DFT results

- NbTaC2 [P4/nmm]: DFT (PBEsol) phonon-limited resistivity at 300 K 18 μΩ cm